Calculated properties

| formula | space group | case | method | remark | result |
|---|---|---|---|---|---|
| the aqueous cleavage of the Si-O bond of Si(OH)F2-OSiH3 (a cluster model of SiO2) by F⁻ with NH4⁺ | - | 3 further explicit waters, etchant at 1 mol/L, its parts already together, associative path | ωB97M-V/SMD//B3LYP-D4 | this method missed its lab check | Gibbs free energy barrier at 25 °C (largest rise from the reactants or any preceding minimum) 59.9 kJ mol⁻¹; log₁₀(k_TST/s⁻¹) per bond (25 °C, [preassociated etchant] = 1 M) 2.3 |
| SiHCl* → SiCl* + H* step on the Ni-terminated δ-Ni2Si(100) slab (axes b < a < c) | - | - | rev-vdW-DF2 | not checked against measurements | reaction energy with each species adsorbed separately 0.13 eV |
| orthorhombic HZO (HfZrO4) | Cmmm, orthorhombic | B_O center, site 4j, neighbors 2 × Hf + 1 × Zr, mean distance 2.10 Å | r²SCAN with HSE06 band edges | an unsure finite-size correction; the host's gap may be too narrow | E(5+/3+) - E_VBM 3.01 eV; E_CBM - E(5+/3+) 2.28 eV |
| amorphous In-Zn oxide (In:Zn = 1:1) | - | O atom (bonded to 2 In and 2 Zn at 1.87 to 2.18 Å), defect-free, quenched sample 3 | HSE06 on r²SCAN geometries | such values missed their lab check; a learned potential made the glass | ¹⁷O QCC (C_Q) 1.91 MHz |
| amorphous SiO2 with 4.1 OH per nm² | - | reaction O-H* + Ru(tmm)(CO)3 → O-Ru(CO)3(tmm·H)* (Ru(tmm)(CO)3 = tricarbonyl(trimethylenemethane)ruthenium), 1.45 nm² cell, gas at 10 Pa | transition-state theory on r²SCAN+rVV10 | this method missed its lab check on sticking probabilities; one patch of a glass that a learned potential made; the reference surface relaxed to a lower form; the slab has a lower form | Arrhenius activation energy E_a with the adsorbed state as initial state, T = 250 °C 0.91 eV; log10 of the prefactor of the reaction from the adsorbed state in s⁻¹ at 250 °C 12.0; log10 of the rate constant from the adsorbed state in s⁻¹ at 250 °C 3.2; lg(k_rev/s⁻¹), T = 250 °C 1.5; log10 of the forward rate per site in s⁻¹ at 250 °C, ignoring the reverse reaction -3.1 |
| heavily scandium-doped ZnO (P63mc, 6.25% of the zinc replaced, 2.6×10²¹ dopant atoms/cm³) | - | neutral dopants arranged periodically, fixed undoped r2SCAN cell, without spin-orbit interaction | TASK on r²SCAN geometries | the same calculation in HSE06 missed its lab check | c-axis electron conductivity mass of the pristine host under equivalent rigid-band n-type doping 0.545 m_0; optical effective mass perpendicular to the c axis (undoped host, rigid bands, same electron concentration) 0.567 m_0 |
| gaseous RuMeCl⁻ | - | quartet, anion of: chloro(methyl)ruthenium | ωB97X-D3(BJ) | - | ruthenium–carbon distance 2.136 angstrom; ruthenium–chlorine distance 2.356 angstrom; C-Ru-Cl bond angle 177 ° |
| oxygen vacancy near the a-SiO2/a-InGaZnO4 interface | - | 6.3 Å into the amorphous InGaZnO4 from interface 2, total charge 0, reaction: the O vacancy + H2 → 2 H on its cations | HISS + transition-state theory with a kT/h prefactor | one path at one site in one model; an end point may not be fully relaxed; more than one step, with one saddle converged; the products have a lower arrangement; not checked against measurements | log10(k_reverse [s⁻¹]) at 125 °C, incl. ZPE 0.4; log10(k_reverse [s⁻¹]) at 400 °C, incl. ZPE 5.7 |
| A-lanthana | - | V_O center, 6-coordinate O site, mean O–La bond length 2.73 Å, spin-only moments 0 μB (charge +2) and 1 μB (charge +1), charge +2 in a higher-lying local minimum | HISS | - | ΔQ (+2/+1) 3.90 amu^½ Å; maximum displacement of any atom between the q = +2 and q = +1 geometries 0.21 angstrom |
| gaseous ZnBr2⁻ | - | doublet, anion of: zinc dibromide | ωB97X-D3(BJ) | - | Hirshfeld atomic charge of Zn 0.02 e; Hirshfeld partial charge on each bromine atom -0.51 e; Hirshfeld spin population on the Zn atom 0.77; Hirshfeld ρ_s per Br atom 0.12 |
| gas-phase formation of Ga(NH2NH)F2 and HF from GaF3 and N2H4 by protonolysis | - | - | collision-limit rate theory on r²SCAN-D4//ωB97X-D3(BJ) | the same calculation in ωB97M-V missed its lab check on rates; no saddle was found, and the real rate may be far lower; the pair may be trapped as a complex | upper-bound log₁₀[k_∞(100 °C)/(cm³ molec⁻¹ s⁻¹)] -13.9; upper-bound log₁₀[k_∞(200 °C)/(cm³ molec⁻¹ s⁻¹)] -12.9; upper-bound log₁₀[k_∞(300 °C)/(cm³ molec⁻¹ s⁻¹)] -12.3; upper-bound log₁₀[k_∞(400 °C)/(cm³ molec⁻¹ s⁻¹)] -11.8 |
| metal-insulator-metal stack (amorphous Al2O3, Mo(110) electrodes, O excess of 6.2 atoms/nm²) | - | model's 2 Mo atoms bonded to seven Mo and three O in the electrode in a stack | PBEsol on r²SCAN geometries | atoms' shifts narrowly missed their lab check; one small model of the interface; the stack has a lower, rebuilt form | mean initial-state Mo 3d binding energy shift relative to the electrode-interior average 0.48 eV; minimum initial-state Mo 3d core-level shift relative to the mean line inside the electrode 0.40 eV; maximum initial-state ΔE_B(Mo 3d) relative to the mean E_B inside the electrode 0.56 eV |
| tetragonal (P42/nmc) ZrO2 with La on 12.5% of the cation sites, Ge on 6.25% of the cation sites and compensating vacancies on 3.12% of the O sites | - | stress-free, one quasi-random Zr26La4Ge2O62 cell | HSE06 | the same calculation in r2SCAN+rVV10 missed its lab check; the tetragonal cell is distorted, and is tetragonal only on average | mean static relative permittivity at constant strain 30.6; lowest principal static κ at fixed strain 25.2; middle principal static relative permittivity at fixed strain 28.6; highest principal component of the static clamped-strain permittivity 37.9 |
| Sn at the Mo(110)/TiN(111) coincidence interface with Ti-terminated TiN | - | 1 solute per 0.98 nm², 14:13 surface unit cell match, twist angle 0.8°, TiN strain 0.2% and -2.7% | r2SCAN | not checked against measurements; an idealized interface, with no sites tried inside the TiN | E_seg,FS (solute, bulk Mo substitutional site to TiN fracture surface, negative if bound) -1.61 eV |
| (3-aminopropyl)triethoxysilane adsorbed on amorphous Si3N4 with 4.3 NH2 and 4.3 NH per nm² | - | coverage 0.43 per nm², intact | r²SCAN+rVV10 | not checked against measurements; one small patch, and a learned potential made the glass; the surface is metastable, as it has a lower form; a bond of the surface opens | adsorbate binding energy E_b (more negative = stronger binding) -1.27 eV |
| gaseous SiClBr3⁺ | - | doublet, cation of: tribromochlorosilane | ωB97X-D3(BJ) | - | widest Br–Si–Cl angle 117 ° |
| antipolar orthorhombic Pbca ZrO2 with a boron cation fraction of 6.25% and a compensating oxygen-vacancy concentration of 1.56% of O sites | - | σ = 0, single SQS configuration, Zr30B2O63 | r²SCAN+rVV10 | - | effective coordination number (ECN) of B 3.0; average first-shell bond length of B 1.388 angstrom; effective coordination number (ECN) of Zr 6.7; average first-shell bond length of Zr 2.142 angstrom; effective coordination number (ECN) of O 3.1; average first-shell bond length of O 2.066 angstrom |
| gas-phase EI fragmentation Si(GeH3)F3 + e⁻ → [Si(GeH3)F2]⁺ + F + 2e⁻ | - | - | B2GP-PLYP-D3(BJ)//ωB97X-D3(BJ) | not checked against measurements | 0 K thermochemical limit for the reaction 14.15 eV |
| polar Pca2₁ HfO2 containing Sb on 18.8% of cation sites together with compensating O-site vacancies on 4.69% of O sites | - | σ = 0, single SQS configuration, Hf26Sb6O61 | r²SCAN+rVV10 | not checked against measurements | VRH bulk modulus 159 GPa; VRH shear modulus 84 GPa |
| the gas-phase ion-pair formation e⁻ + BO → B⁺ + O⁻ + e⁻ | - | - | B2GP-PLYP-D3(BJ)//ωB97X-D3(BJ) | not checked against measurements | 0 K thermochemical limit for the reaction 15.40 eV |
| wurtzite Al0.83Sc0.17N with 4.17% In on the cation sublattice | - | σ = 0, single SQS configuration, Al38Sc8In2N48 | HSE06 | - | static dielectric tensor component ε_11 = ε_22 at constant strain (3 ∥ c) 8.66; c-axis static dielectric constant, strain-clamped 10.81 |
| H/Ge(110) surface, H-covered everywhere but the reaction site | - | reaction Al(CH3)3(g) → Al(CH3)2* + CH3* (dissociative adsorption) at two bonded surface atoms (bare Ge and bare Ge), 1.36 nm² supercell | RPBE//r²SCAN+rVV10 | not checked against measurements | reactant adsorption energy (negative if bound) 0.07 eV; E_rxn (product vs. separated reactants) -0.75 eV |
| gas-phase reaction Co(tmeda)Cl2 → Co(CH3N(CH2)CH2CH2N(CH3)CH3)Cl + HCl | - | tmeda: tetramethylethylenediamine | optB88-vdW//ωB97M-V | the same calculation in ωB97M-V missed its lab check on main-group barriers; the saddle lies below the separated products; a bond opens before this saddle, over an unknown barrier | ΔH‡ at 298 K for one step 198.7 kJ mol⁻¹ |
| Ru(0001) with O preadsorbed in 25% of the hcp hollows (2×2) after an uptake of 4.0 × 10¹⁴ F atoms/cm² | - | 1.01 nm² supercell | RPBE//r²SCAN+rVV10 | r2SCAN+rVV10 missed its lab check on level shifts | work function 6.41 eV; change in work function from the unmodified surface 1.41 eV |
| orthorhombic LuB2C | Pbam, orthorhombic | r²SCAN geometry, c < a < b setting | r2SCAN | - | ballistic conductance per unit area across the (001) plane 0.526 ×10¹⁵ S/m²; ballistic conductance per unit area across the (100) plane 0.375 ×10¹⁵ S/m²; ballistic conductance per unit area across the (010) plane 0.308 ×10¹⁵ S/m²; ballistic conductance per unit area across the (110) plane 0.375 ×10¹⁵ S/m²; ballistic conductance per unit area across the (101) plane 0.491 ×10¹⁵ S/m²; ballistic conductance per unit area across the (011) plane 0.483 ×10¹⁵ S/m² |
| bare monoclinic WO3(001) | - | ordered monolayer of the thiol C8H18S (R-SH → RS* + H*, R = octyl, H* on a surface anion), 1.84 molecules per nm², 1 per cell | BEEF-vdW on rev-vdW-DF2 geometries | this kind of calculation missed its lab check; such changes were mostly too negative; protons moved, so the layer isn't quite the equation's product | WF shift vs. uncoated substrate (flat-band vacuum-level step) -1.19 eV |
| diamond cubic silicon | - | Co_i–Al_Si, charge 0, spin 1, about C3v symmetry, nucleus: Si with 4 Si at 2.35 to 2.36 Å, 4.58 Å from the atom with the most spin, mean of 3 alike | DD-PBE0 on HSE06 geometries | - | ∫(ρ↑ − ρ↓) dV over the atom's Voronoi cell 0.009 electrons |
| 4H-silicon carbide | P63mc, hexagonal | C_i center, net magnetization 1 μB (q = -1), 0 μB (q = -2) | DD-r²SCAN | such values missed their lab check | relaxation energy in charge state -1, from the equilibrium geometry of charge state -2 0.49 eV; Huang–Rhys factor on the q = -1 potential energy surface, starting from the q = -2 structure 8.4; effective phonon energy ħΩ in charge state -1, along the -1/-2 configuration coordinate 52 meV; relaxation energy in charge state -2, from the equilibrium geometry of charge state -1 0.45 eV; Huang–Rhys factor on the q = -2 potential energy surface, starting from the q = -1 structure 7.1; effective phonon energy ħΩ in charge state -2, along the -1/-2 configuration coordinate 57 meV |
| Cu(111) (clean surface) | - | I atom (bonded to 3 Cu of the surface; one of 4 alike) of reacted SnI4 (split into I2Sn (on Cu) and 2 × I (on Cu)), adsorbed at a surface density of 1.14 × 10¹⁴ per cm² | RPBE ΔSCF on r²SCAN+rVV10 geometries | not checked against measurements; other products may be lower | I 3d5/2 binding energy plus the adsorbate-free surface's work function minus the 3d5/2 binding energy of I bonded to Sn in gaseous SnI4 -2.16 eV |
| gas-phase reaction Nb(OMe)5 + NH3 → Nb(NH2)(OMe)4 + MeOH | - | - | transition-state theory on ωB97M(2)//PBE0-D3(BJ) | not checked against measurements; the saddle lies below the separated products; the barrier from the reactants' complex may be much higher | log10 of the pseudo-first-order rate coefficient (s⁻¹) at 200 °C under 100 Pa of the co-reactant -0.3; log10 of the pseudo-first-order rate coefficient (s⁻¹) at 300 °C under 100 Pa of the co-reactant 0.1; log10 of the pseudo-first-order rate coefficient (s⁻¹) at 400 °C under 100 Pa of the co-reactant 0.4 |
| Co lattice-matched in-plane to an Ru(0001) substrate | - | 3-monolayer film | r²SCAN+rVV10 | - | work function 4.43 eV; shortest distance between the first layer and substrate Ru atoms 2.56 angstrom; net atomic charge from Bader analysis, per first-layer atom 0.08 e; top-layer spin magnetic moment per atom (Hirshfeld, absolute value) 2.00 Bohr magnetons; d-band centre of the outermost atomic layer, referenced to the Fermi energy -1.83 eV |
| hexagonal ScRuP | P-62m, hexagonal | r2SCAN-optimized geometry | PBEsol | - | product of bulk resistivity and electron mean free path for current along a, with constant mean free path 86.7 ×10⁻¹⁶ Ω m²; (ρ₀λ)_c, constant mean free path 6.33 ×10⁻¹⁶ Ω m²; ratio λ/⟨σ⟩ of mean free path to direction-averaged conductivity (constant λ) 16.6 ×10⁻¹⁶ Ω m² |